DFT (PBEsol) predicts that Al4P3As (R3m) has a lattice parameter a of 3.918 Å, a c of 38.09 Å, a mass density of 2.713 g/cm3, an average distance from each atom to its closest neighbor of 2.377 Å and an average bond length from As to its 4 closest atoms of 2.430 Å.
DFT (PBEsol) predicts that Ga substituting for Sn (site 3 of 3) in Ge5Sn3 (Pm) (16.7% Ga) has a lattice parameter a of 6.951 Å, a b lattice parameter of 4.166 Å, a c of 7.252 Å, an average distance from the dopant site to its 4 nearest neighbors of 2.480 Å and a ΔV/V (per-atom volumes) of -3.008 %.
DFT (PBE) gives Se_{As} in B2AsSb (P-4m2, tetragonal) (1/8 substitution) a lattice parameter a of 3.581 Å, a c of 5.056 Å, an average distance from the dopant site to its 4 nearest neighbors of 2.198 Å and a ΔV/V (per-atom volumes) of 0.429 %.
r2SCAN meta-GGA gives GaAl3P4 (Pmn21) a lattice parameter a of 3.868 Å, a b lattice parameter of 15.46 Å and a c of 5.465 Å.
DFT (PBEsol) gives As_{Si} (next to 1 Ge and 3 Si) in GeSi2 (P-3m1, trigonal) (biaxially strained by -1.2% in the (0001) plane ({111} in cubic notation), substituted fraction 1/36) a lattice parameter a of 3.854 Å, a c of 9.614 Å, an average distance from the dopant site to its 4 nearest neighbors of 2.449 Å and a ΔV/V (per-atom volumes) of 0.310 %.
DFT (PBE) gives HgZnBiBr (P3m1, trigonal) a lattice parameter a of 4.689 Å, a c of 7.445 Å, a mass density of 6.500 g/cm3, an average distance from each atom to its closest neighbor of 2.739 Å and a minimum distance between any two atoms of 2.704 Å.
DFT (PBEsol) predicts that K2NaCl3 (P-3m1, trigonal) (+1.5% biaxial epitaxial strain on (0001), i.e. {111} referred to the cubic parent cell) has a lattice parameter a of 4.314 Å.
DFT (PBEsol) predicts that O_{H} in LaH2F (P6/mmm, hexagonal) (O doping level: 12.5%) has a lattice parameter a of 4.179 Å, a c of 4.613 Å, an average distance from the dopant site to its 6 nearest neighbors of 2.399 Å and a ΔV/V (per-atom volumes) of 1.968 %.
DFT (PBE) gives a 2D sheet of MoSe2 (with -1% equibiaxial strain applied in the sheet plane) a lattice parameter a of 3.284 Å and a thickness excluding van der Waals radii of 3.362 Å.
DFT (PBEsol) gives P substituting for Ge in B20 RuGe (P213) (1 in 16) a lattice parameter a of 4.826 Å, an average distance from the dopant site to its 13 nearest neighbors of 2.764 Å and a ΔV/V (per-atom volumes) of -0.240 %.
DFT (PBEsol) gives P_{Te} in MgZn3S3Te (P3m1, trigonal) (1/4 substitution) a lattice parameter a of 3.912 Å, a c of 12.98 Å, an average distance from the dopant site to its 4 nearest neighbors of 2.293 Å and a ΔV/V (per-atom volumes) of -2.786 %.
DFT (PBE) predicts that Ta_{Hf} (site 1 of 2) in D024 HfPd3 (P6_3/mmc, hexagonal) (Ta doping level: 25%) has a lattice parameter a of 5.631 Å, a c of 9.314 Å, an average distance from the dopant site to its 12 nearest neighbors of 2.811 Å and a ΔV/V (per-atom volumes) of -0.736 %.
r2SCAN meta-GGA predicts that InGa5As6 (P1) has a lattice parameter a of 4.048 Å, a b lattice parameter of 6.675 Å and a c of 10.72 Å.
DFT (PBE) gives Sn substituting for Ti in TiAlO3 (R-3) (1 in 8) a lattice parameter a of 4.956 Å, a c of 13.97 Å, an average distance from the dopant site to its 6 nearest neighbors of 2.092 Å and a ΔV/V (per-atom volumes) of 1.607 %.
r2SCAN meta-GGA predicts that HfMoN2 (P3, trigonal) has a lattice parameter a of 5.233 Å and a c of 5.820 Å.
rVV10 predicts that SnSb2STe3 (Cm, monoclinic) has a lattice parameter a of 7.467 Å, a b lattice parameter of 4.317 Å, a c of 14.16 Å, a mass density of 5.745 g/cm3, an average distance from each atom to its closest neighbor of 3.002 Å and an average bond length from Sn to its 3 closest atoms of 2.995 Å.